First-principles data

| Formula | Theory | Energy from the start [eV] |
|---|---|---|
| Si: silicon with 1 Li and 1 H added, and 1 Si removed, in charge state −2, structure 1caf13 | PBEsol | 0.05 |
| SiO2: α-quartz with 2 O and 2 H added, structure 2579d9 | PBEsol | 0.36 |
| MgO: MgO with 1 C and 2 O added, and 2 Mg removed, in charge state −2, structure e60196 | PBEsol | -2.22 |
| C: diamond with 1 Si added and 2 C removed, structure 3f4c45 | PBEsol | -4.62 |
| HfO2: monoclinic HfO2 with 1 C and 4 H added, in charge state +2, structure ecf556 | PBEsol | 0.60 |
| GaN: GaN with 3 Be and 2 H added, and 3 Ga removed, in charge state −1, structure e0e21e | PBEsol | -0.39 |
| SiC: 4H-SiC with 4 C and 1 H added, structure dd624c | PBEsol | -6.28 |
| TiN: the TiN(001) surface with 2 Al added and 1 N removed, structure 6806dd | PBEsol | 0.90 |
| InSe: monolayer InSe with 2 O added and 1 Se removed, structure a2ad58 | PBEsol | -1.22 |
| Al2O3: the α-Al2O3(0001) surface with 2 F and 2 H added, structure cd1e98 | DFT-r2SCAN | -0.39 |
| MoS2: monolayer MoS2 with 1 Mo, 1 N and 2 O added, and 2 S removed, structure bb8887 | PBEsol | 0.03 |
| GaAs: the GaAs(110) surface with 1 O, 1 S and 2 H added, structure 64ddf8 | PBEsol | -1.62 |
| ZrO2: monoclinic ZrO2 with 2 H added, structure 4b0c4e | PBEsol | -1.37 |
| Ge: germanium with 1 As added and 2 Ge removed, in charge state +1, structure 82f32a | PBEsol | 0.20 |